Simulation summary

reaction Rh(EtCp)(CO)2* + O* → Rh(EtCp)(CO)* + CO2* on Rh(111) precovered with 7.6 O per nm², slab area 1.57 × 10⁻¹⁴ cm² per cell; harmonic transition-state theory on r2SCAN+rVV10//rev-vdW-DF2 (remark: the same calculation in rev-vdW-DF2 missed its lab check on clean surfaces' barriers; the layer rearranges into a higher form than its reference, and a lower one may exist; the layer has a lower arrangement that the search missed; the search may have missed a lower arrangement of the layer; the slab's lower magnetic state isn't used; may be too fast, as any rise to the separated fragments isn't counted); log10 of the forward rate constant in s⁻¹ at 200 °C, per site at unit coverages 1.7; log10 of the forward rate constant in s⁻¹ at 300 °C, per site at unit coverages 3.6; log10 of the forward rate constant in s⁻¹ at 400 °C, per site at unit coverages 4.9
the reaction MoCp(NO)* → Mo(NO)* + (Cp)* on Mo(111); harmonic transition-state theory on rev-vdW-DF2 (remark: this method missed its lab check on barriers); base-10 logarithm of the forward reaction rate constant in s⁻¹ at 200 °C 7.5; base-10 logarithm of the forward reaction rate constant in s⁻¹ at 300 °C 8.4; base-10 logarithm of the forward reaction rate constant in s⁻¹ at 400 °C 9.0
the reaction Ir(MeCp)(chd)* → Ir(cyclo[C(CH2)CHCHCHCH])(chd)* + H* on Ir(211) precovered with 1.6 (MeCp) per nm², 1.82 nm² cell, chd: 1,3-cyclohexadiene; harmonic transition-state theory on r2SCAN+rVV10//rev-vdW-DF2 (remark: the same calculation in rev-vdW-DF2 missed its lab check on clean surfaces' barriers; an adsorbate's ring lies on the surface, and has nearly left its metal; may be too fast, as any rise to the separated fragments isn't counted); base-10 logarithm of the forward reaction rate constant in s⁻¹ at 200 °C 3.8; base-10 logarithm of the forward reaction rate constant in s⁻¹ at 300 °C 5.6; base-10 logarithm of the forward reaction rate constant in s⁻¹ at 400 °C 6.9
surface reaction RuO₃_ads → RuO₂_ads + O_ads on Ru(0001) with 15.7 × 10¹⁴ cm⁻² of preadsorbed Si, slab area 1.02 × 10⁻¹⁴ cm² per cell; harmonic transition-state theory on RPBE//rev-vdW-DF2 (remark: the surface itself rearranges; an adsorbed state may be short-lived; the barrier may be far too high, as the path may not begin at the reactant's lowest pose; the layer is metastable; only an estimate, as no saddle converged); base-10 logarithm of the forward reaction rate constant in s⁻¹ at 200 °C 12.3; base-10 logarithm of the forward reaction rate constant in s⁻¹ at 300 °C 12.5